RPBE//r2SCAN+rVV10 predicts that the reaction Al* + 3 F* + 2 Hhfac(g) → Al vacancy + AlF(hfac)2(g) + 2 HF(g) at a top Al atom (originally bonded to 3 F and 3 O) on fluorinated α-Al$_2$O$_3$(0001) with 10.2 F/nm² (after surface restructuring, in a cell of 1.37 nm²) (remark: r2SCAN+rVV10 missed its lab check on which materials etch; the starting site has a lower form; the surface has many rebuilt forms, and lower ones may exist) has an energy of the overall reaction per atom removed of 2.38 eV. ωB97M-V//r2SCAN+rVV10 gives the reaction Zr* + 4 F* + Ga(NMe2)3(g) → Zr vacancy + ZrF3(NMe2)(g) + GaF(NMe2)2(g) at a top Zr atom (originally bonded to 6 F) on (100) face of β-ZrF$_4$ (surface unit cell of 1.54 nm²) (remark: r2SCAN+rVV10 missed its lab check on which materials etch) an energy of the overall reaction per atom removed of 3.94 eV. RPBE//r2SCAN+rVV10 predicts that the reaction Hf* + 4 F* + 2 HBr(g) → HfF2Br2(g) + 2 HF(g) at the added Hf atom (originally bonded to 6 F) on HfF$_4$(100) with one added HfF$_4$ unit (surface unit cell of 1.52 nm²) (remark: r2SCAN+rVV10 missed its lab check on which materials etch) has an energy of the overall reaction per atom removed of 0.32 eV. ωB97M-V//r2SCAN+rVV10 predicts that the reaction Zr* + 4 F* + 2 HNMe2(g) → Zr vacancy + ZrF2(NMe2)2(g) + 2 HF(g) at a top Zr atom (originally bonded to 6 F) on (100) face of β-ZrF$_4$ (surface unit cell of 1.54 nm²) (remark: r2SCAN+rVV10 missed its lab check on which materials etch) has an energy of the overall reaction per atom removed of 5.84 eV. HSE06-D3(BJ)//r2SCAN+rVV10 predicts that the etch reaction LiF(s) + 2 NH3(g) → LiF(NH3)2(g) of bulk LiF (space group Fm-3m) (remark: only r2SCAN+rVV10 has a lab check's verdict) has an energy of the overall reaction per atom removed of 1.47 eV. RPBE//r2SCAN+rVV10 predicts that the etch reaction AlF3(s) + 3 H(Me2amd)(g) → Al(Me2amd)3(g) + 3 HF(g) (Me2amd = N,N'-dimethylacetamidinate) of AlF$_3$(s) (space group R-3c) (remark: only r2SCAN+rVV10 has a lab check's verdict) has an energy of the overall reaction per atom removed of 3.36 eV. RPBE//r2SCAN+rVV10 gives the reaction Y* + 3 F* + 3 HCl(g) → Y vacancy + YCl3(g) + 3 HF(g) at a top Y atom (originally bonded to 3 O and 3 F) on Y$_2$O$_3$(111) (bixbyite, Ia-3, fluorinated surface, 3.1 F/nm²) (surface unit cell of 1.94 nm²) (remark: r2SCAN+rVV10 missed its lab check on which materials etch) an energy of the overall reaction per atom removed of 6.37 eV. rev-vdW-DF2//r2SCAN+rVV10 predicts that the etch reaction AgCl(s) + CH4(g) → Ag(CH3)(g) + HCl(g) of bulk AgCl (space group Fm-3m) (remark: only r2SCAN+rVV10 has a lab check's verdict) has an energy of the overall reaction per atom removed of 3.33 eV. r2SCAN+rVV10 predicts that the reaction Zr* + 4 F* + 3 Hhfac(g) → Zr vacancy + ZrF(hfac)3(g) + 3 HF(g) at a top Zr atom (originally bonded to already come out onto the surface, 6.4 Å from its site, and has 6 F) on fluorinated m-ZrO$_2$($\bar{1}$11), F areal density 18.0 × 10¹⁴ cm⁻² (after surface restructuring, in a cell of 1.33 nm²) (remark: this method missed its lab check on which materials etch; the surface has many rebuilt forms, and lower ones may exist; the surface is metastable, as it has a lower form) has an energy of the overall reaction per atom removed of 2.02 eV. r2SCAN+rVV10 gives the reaction La* + 3 Cl* + TMEDA(g) → La vacancy + LaCl3(TMEDA)(g) (TMEDA = tetramethylethylenediamine) at a top La atom (originally bonded to 8 Cl) on LaCl$_3$(10$\bar{1}$0) (surface unit cell of 1.96 nm²) (remark: not checked against measurements) an energy of the overall reaction per atom removed of 2.71 eV. r2SCAN+rVV10 gives the reaction Pb* + 2 F* + Hhfac(g) → Pb vacancy + PbF(hfac)(g) + HF(g) at a top Pb atom (originally bonded to 7 F) on (111) face of β-PbF$_2$ (surface unit cell of 1.35 nm²) (remark: this method missed its lab check on which materials etch; the vacancy's form may be peculiar to r2SCAN+rVV10) an energy of the overall reaction per atom removed of 2.32 eV. rev-vdW-DF2//r2SCAN+rVV10 gives the etch reaction CoCl2(s) + 2 HCOOH(g) → Co(HCOO)2(g) + 2 HCl(g) of CoCl$_2$(s) (space group R-3m) (remark: only r2SCAN+rVV10 has a lab check's verdict) an energy of the overall reaction per atom removed of 2.44 eV. RPBE//r2SCAN+rVV10 gives the reaction In* + 3 HCl(g) + NMe3(g) → In vacancy holding 3 H + InCl3(NMe3)(g) at a top In atom (originally bonded to 5 O) on bare bixbyite In2O3(111) (1.78 nm² cell) (remark: not checked against measurements; the last uptake includes an O atom's return to its site) an energy of the overall reaction per atom removed of -2.50 eV. HSE06-D3(BJ)//r2SCAN+rVV10 gives the reaction Ga* + 3 F* + HCl(g) → Ga vacancy + GaF2Cl(g) + HF(g) at a top Ga atom (originally bonded to 6 F) on hexacoordinate site on the (01$\bar{1}$2) face of GaF$_3$ (surface unit cell of 2.01 nm²) (remark: r2SCAN+rVV10 missed its lab check on which materials etch) an energy of the overall reaction per atom removed of 3.64 eV. RPBE//r2SCAN+rVV10 gives the reaction Hf* + 4 F* + CH4(g) → Hf vacancy + HfF3(CH3)(g) + HF(g) at a top Hf atom (originally bonded to 5 F and 1 O) on F-covered amorphous HfO$_2$ (6.7 F atoms/nm²) (surface unit cell of 1.19 nm²) (remark: r2SCAN+rVV10 missed its lab check on which materials etch; one patch of a glass that a learned potential made; the surface is metastable, as it has a lower form) an energy of the overall reaction per atom removed of 3.72 eV. r2SCAN+rVV10 gives the reaction In* + 3 F* + PMe3(g) → In vacancy + InF3(PMe3)(g) at a top In atom (originally bonded to 6 F) on InF$_3$(01$\bar{1}$2) (surface unit cell of 1.17 nm²) (remark: not checked against measurements) an energy of the overall reaction per atom removed of 3.33 eV. HSE06-D3(BJ)//r2SCAN+rVV10 gives the reaction Ga* + 3 F* + CH4(g) → Ga vacancy + GaF2(CH3)(g) + HF(g) at a top Ga atom (originally bonded to 3 F and 2 O) on β-Ga$_2$O$_3$(010) slab with a fluorinated surface holding 11.6 F per nm² (surface unit cell of 1.37 nm²) (remark: r2SCAN+rVV10 missed its lab check on which materials etch; the surface is metastable, as it has a lower form) an energy of the overall reaction per atom removed of 4.81 eV. RPBE//r2SCAN+rVV10 predicts that the reaction La* + 3 F* + 3 SiCl4(g) → La vacancy + LaCl3(g) + 3 SiFCl3(g) at a top La atom (originally bonded to 9 F) on LaF3(0001) (1.33 nm² cell) (remark: r2SCAN+rVV10 missed its lab check on which materials etch) has an energy of the overall reaction per atom removed of 1.98 eV. rev-vdW-DF2//r2SCAN+rVV10 gives the etch reaction SnF4(s) + 2 CH4(g) → SnF2(CH3)2(g) + 2 HF(g) of SnF$_4$(s) (space group I4/mmm) (remark: only r2SCAN+rVV10 has a lab check's verdict) an energy of the overall reaction per atom removed of 2.37 eV. r2SCAN+rVV10 predicts that the etch reaction CuCl2(s) + CH3CN(g) → CuCl2(CH3CN)(g) of CuCl$_2$(s) (space group C2/m) has an energy of the overall reaction per atom removed of 1.04 eV. r2SCAN+rVV10 predicts that the etch reaction MgO(s) + 2 HCl(g) + NH3(g) → MgCl2(NH3)(g) + H2O(g) of bulk MgO (space group Fm-3m) has an energy of the overall reaction per atom removed of 0.19 eV. RPBE//r2SCAN+rVV10 predicts that the etch reaction Cu(s) + 2 Htfac(g) → Cu(tfac)2(g) + H2(g) (tfac = trifluoroacetylacetonate) of Cu bulk crystal (space group Fm-3m) (remark: only r2SCAN+rVV10 has a lab check's verdict) has an energy of the overall reaction per atom removed of 1.14 eV. r2SCAN+rVV10 predicts that the reaction Zn* + 2 F* + 2 Al(CH3)3(g) → Zn vacancy + Zn(CH3)2(g) + 2 AlF(CH3)2(g) at a top Zn atom (originally bonded to 4 F and 1 O) on fluorinated (10$\bar{1}$0) facet of wurtzite-phase ZnO carrying 11.9 F per square nanometre (surface unit cell of 1.34 nm²) (remark: this method missed its lab check on which materials etch; the surface is metastable, as it has a lower form) has an energy of the overall reaction per atom removed of 0.22 eV. RPBE//r2SCAN+rVV10 predicts that the reaction Sc* + 3 F* + 2 SiI4(g) → Sc vacancy + ScFI2(g) + 2 SiFI3(g) at a top Sc atom (originally bonded to 6 F) on hexacoordinate site on the (100) face of ScF$_3$ (surface unit cell of 1.62 nm²) (remark: r2SCAN+rVV10 missed its lab check on which materials etch; includes a rearrangement of the surface; the vacancy's form may be peculiar to r2SCAN+rVV10) has an energy of the overall reaction per atom removed of 3.70 eV. rev-vdW-DF2//r2SCAN+rVV10 predicts that the reaction Rh* + 2 Hhfac(g) → Rh(hfac)2(g) + H2(g) at the added Rh atom (originally bonded to 3 Rh) on Rh(111) with an adatom (1.55 nm² cell) (remark: not checked against measurements; its electronic state is in doubt; r2SCAN+rVV10's magnetism here may be an artefact) has an energy of the overall reaction per atom removed of 0.19 eV. ωB97M-V//r2SCAN+rVV10 gives the reaction Ti* + 4 F* + SiCl4(g) → Ti vacancy + TiF3Cl(g) + SiFCl3(g) at a top Ti atom (originally bonded to 4 O and 2 F) on fluorinated anatase TiO2(101), with 10.3 F per nm² (1.16 nm² cell) (remark: r2SCAN+rVV10 missed its lab check on which materials etch) an energy of the overall reaction per atom removed of 3.30 eV. ωB97M-V//r2SCAN+rVV10 gives the etch reaction NiCl2(s) + 2 PF3(g) → NiCl2(PF3)2(g) of NiCl$_2$(s) (space group R-3m) (remark: only r2SCAN+rVV10 has a lab check's verdict) an energy of the overall reaction per atom removed of 1.40 eV. RPBE//r2SCAN+rVV10 gives the reaction Cd* + 2 F* + 2 Hhfac(g) → Cd vacancy + Cd(hfac)2(g) + 2 HF(g) at a top Cd atom (originally bonded to 7 F) on CdF2(111) (1.50 nm² cell) (remark: r2SCAN+rVV10 missed its lab check on which materials etch) an energy of the overall reaction per atom removed of 1.79 eV. RPBE//r2SCAN+rVV10 gives the etch reaction MgCl2(s) + 2 PMe3(g) → MgCl2(PMe3)2(g) of MgCl$_2$(s) (space group R-3m) (remark: only r2SCAN+rVV10 has a lab check's verdict) an energy of the overall reaction per atom removed of 0.04 eV. rev-vdW-DF2//r2SCAN+rVV10 predicts that the etch reaction MgF2(s) + DME(g) → MgF2(DME)(g) (DME = 1,2-dimethoxyethane) of MgF$_2$(s) (space group P42/mnm) (remark: only r2SCAN+rVV10 has a lab check's verdict) has an energy of the overall reaction per atom removed of 2.23 eV. RPBE//r2SCAN+rVV10 gives the reaction Y* + 3 F* + 2 Al(CH3)3(g) → Y vacancy + YF(CH3)2(g) + 2 AlF(CH3)2(g) at a top Y atom (originally bonded to 8 F) on YF$_3$(010) (surface unit cell of 1.66 nm²) (remark: r2SCAN+rVV10 missed its lab check on which materials etch) an energy of the overall reaction per atom removed of 4.72 eV. r2SCAN+rVV10 gives the reaction Zn* + 2 F* + 2 H(Me2amd)(g) → Zn vacancy + Zn(Me2amd)2(g) + 2 HF(g) (Me2amd = N,N'-dimethylacetamidinate) at a top Zn atom (originally bonded to 5 F) on ZnF$_2$(110) (surface unit cell of 1.65 nm²) (remark: this method missed its lab check on which materials etch) an energy of the overall reaction per atom removed of 3.95 eV.